DFT results

TaMoC2 in P-6m2 by HSEsol → Debye temperature from elastic constants 637.4 K
orthorhombic Sn3BaS4 in No. 65 by DFT (r2SCAN) → Debye temperature from elastic constants 261.9 K
monoclinic AlIn4N5 in No. 8 by PET-OMat-S+D3(BJ) (machine-learned potential) → Debye temperature from elastic constants 428.4 K
rhombohedral Ag3KRb2Sb2 in No. 166 by DFT (PBEsol) → Debye temperature from elastic constants 129.9 K
cubic PuSe in No. 221 by BLYP → Debye temperature from elastic constants 172.4 K
Cs2La2SSe3 in P3m1 by optPBE-vdW → Debye temperature from elastic constants 197.4 K
CdSnCl6 in R-3 by optB88-vdW → Debye temperature from elastic constants 229.2 K
monoclinic SrBaGe2Se4 in No. 10 by DFT (PBEsol) → Debye temperature from elastic constants 259.5 K
orthorhombic HgMg2SSe2 in No. 36 by DFT (r2SCAN) → Debye temperature from elastic constants 214.6 K
rhombohedral Be2CdS2Se in No. 160 by DFT (PBEsol) → Debye temperature from elastic constants 365.2 K
trigonal Ca2SrAs2 in No. 164 by DFT (PBEsol) → Debye temperature from elastic constants 264.2 K
Ba4SbTe2Br in I4/mmm by DFT (r2SCAN) → Debye temperature from elastic constants 173.7 K